Computed values

r2SCAN run on AlB2-type CrB₂, +0.75% shear strain between [1-100] and [11-20] finished: magnetization M = 0.67 Bohr magnetons per atom
HSEsol run on cubic Mn₂NiGa finished: magnetization M = 2.25 Bohr magnetons per atom
WC run on AuMnO2 (C2/m) (remark: not the ground state) finished: magnetization M = 0.99 Bohr magnetons per atom
HSE06 run on Lu2Mn3NiSi4 (C222) finished: magnetization M = 1.23 Bohr magnetons per atom
HISS run on trigonal V₂SSe₂Te (No. 156) finished: magnetization M = 0.44 Bohr magnetons per atom
WC run on cubic intermetallic MnFe₃ (No. 221) finished: magnetization M = 2.68 Bohr magnetons per atom
r2SCAN run on La2AlNiO6 (C2/m) finished: magnetization M = 0.10 Bohr magnetons per atom
vdW-DF-cx run on tetragonal intermetallic Fe₅NiGa₂ (No. 139), -3% biaxial strain in the (100) plane finished: magnetization M = 1.45 Bohr magnetons per atom
DSH run on Cd2MnI5Cl (Cm), -3% uniaxial strain along [100] finished: magnetization M = 0.56 Bohr magnetons per atom
r²SCAN+rVV10 run on NaMoGa2F6 (Fm-3m) finished: magnetization M = 0.30 Bohr magnetons per atom
vdW-DF-cx+SOC run on tetragonal Fe₆AlGe (iron aluminum germanide) (No. 123) finished: magnetization M = 1.67 Bohr magnetons per atom
PBEsol+U run on monoclinic Cu₂NiSiO₄ (No. 10) finished: magnetization M = 0.25 Bohr magnetons per atom